At the DD-PBE0 on HSE06 geometries level, an Au dopant on a Si site (Au(Si)) in 4H-silicon carbide (4H polytype, charge 0, spin 3/2, on the hexagonal site of Si, about C3v symmetry, nucleus: Si with 4 C at 1.86 to 1.88 Å, 3.11 Å from the atom with the most spin, mean of 3 alike) shows a Voronoi spin population of the atom of 0.019 electrons. According to r2SCAN on HSE06 geometries, a La dopant on a Hf site complexed with a W dopant on a Hf site (La(Hf)–W(Hf)) in ordered Hf0.5Zr0.5O2 (Pc, No. 7) (polar orthorhombic phase, Hf and Zr in alternate (001) planes, charge -1, spin 1, about C1 symmetry, nucleus: Zr with 7 O at 2.03 to 2.26 Å, 3.45 Å from the atom with the most spin) has a Voronoi spin population of the atom of 0.007 electrons. According to hybrid DFT (HSE06), a Cd dopant on a Ga site complexed with a Fe dopant on a Ga site (Cd(Ga)–Fe(Ga)) in gallium(III) nitride (charge -1, spin 5/2, about Cs symmetry, nucleus: Cd with 4 N at 2.17 to 2.19 Å, part of the defect, 3.19 Å from the atom with the most spin) has a Voronoi spin population of the atom of 0.010 electrons, a s contribution to the site's PAW-sphere spin magnetisation of 0.001 electrons, a p-projected spin magnetization within the atom's PAW sphere of 0.005 electrons, a Nd↑ − Nd↓ in the atom's PAW sphere of 0.006 electrons and a f-projected spin magnetization within the atom's PAW sphere of 0.001 electrons. At the r2SCAN on HSE06 geometries level, F on O's site next to Zr on Y's site in cubic Y2O3 (Ia-3) (charge -1, spin 1/2, on the Y site with 6 O at a mean 2.28 Å, about C1 symmetry, nucleus: Zr with 5 O at 2.07 to 2.44 Å, part of the defect, 3.94 Å from the atom with the most spin) shows a Voronoi spin population of the atom of 0.005 electrons. At the DD-PBE0 on HSE06 geometries level, a F dopant on an O site complexed with a Ti dopant on a Hf site (F(O)–Ti(Hf)) in ferroelectric orthorhombic hafnium dioxide (charge 0, spin 1/2, on the O site with 3 Hf at a mean 2.10 Å, about C1 symmetry, nucleus: Ti with 6 O at 2.04 to 2.39 Å and 1 F at 2.15 Å, part of the defect and with the most spin) (remark: the electron may be partly the host's own) shows a Voronoi spin population of the atom of 0.906 electrons. According to DD-PBE0 on HSE06 geometries, Pd on C's site in C (Fd-3m) (charge 0, spin 1, about C3v symmetry, nucleus: Pd with 7 C at 1.85 to 2.50 Å, part of the defect and with the most spin) has a Voronoi spin population of the atom of 0.500 electrons. At the DD-PBE0 on HSE06 geometries level, a Pb dopant on a Mg site (Pb(Mg)) in magnesia (charge +1, spin 1/2, about Oh symmetry, nucleus: Pb with 6 O at 2.24 Å, part of the defect and with the most spin) shows a Voronoi spin population of the atom of 0.302 electrons. At the hybrid DFT (HSE06) level, a F dopant on an O site complexed with a P dopant on a Si site (F(O)–P(Si)) in zircon (ZrSiO4) (charge -1, spin 1/2, about C1 symmetry, nucleus: Zr with 7 O at 2.14 to 2.33 Å and 1 F at 2.18 Å, with the most spin) (remark: this charge is never the stable one) shows a Voronoi spin population of the atom of 0.383 electrons, a s contribution to the site's PAW-sphere spin magnetisation of 0.032 electrons, a Nd↑ − Nd↓ in the atom's PAW sphere of 0.290 electrons and a f-projected spin magnetization within the atom's PAW sphere of 0.001 electrons. At the hybrid DFT (HSE06) level, a Ru dopant on a Ti site (Ru(Ti)) in antiferrodistortive strontium titanium oxide (charge 0, spin 1, about C1 symmetry, nucleus: Sr with 12 O at 2.65 to 2.87 Å, 3.39 Å from the atom with the most spin) (remark: some of the distortion may be the host's own) shows a Voronoi spin population of the atom of 0.001 electrons. At the hybrid DFT (HSE06) level, Au on Si's site next to Bi on Si's site in diamond cubic Si (Fd-3m) (charge +1, spin 3/2, about C3v symmetry, nucleus: Si with 4 Si at 2.35 to 2.36 Å, 5.69 Å from the atom with the most spin, mean of 3 alike) (remark: the ground state is unsure) shows a Voronoi spin population of the atom of 0.040 electrons, a s contribution to the site's PAW-sphere spin magnetisation of 0.003 electrons, a p-projected spin magnetization within the atom's PAW sphere of 0.017 electrons and a Nd↑ − Nd↓ in the atom's PAW sphere of 0.001 electrons. At the hybrid DFT (HSE06) level, a Tc dopant on a Ti site (Tc(Ti)) in rutile titania (charge -1, spin 1, about D2h symmetry, nucleus: Ti with 6 O at 1.92 to 1.98 Å, 3.6 Å from the atom with the most spin, mean of 4 alike) shows a Voronoi spin population of the atom of 0.003 electrons and a Nd↑ − Nd↓ in the atom's PAW sphere of 0.003 electrons. According to DD-PBE0 on HSE06 geometries, a N dopant on a P site complexed with a Ga vacancy (N(P)–V(Ga)) in gallium(III) phosphide (charge -2, spin 1/2, about C1 symmetry, nucleus: Ga with 4 P at 2.34 to 2.38 Å, 2.34 Å from the atom with the most spin) has a Voronoi spin population of the atom of 0.007 electrons.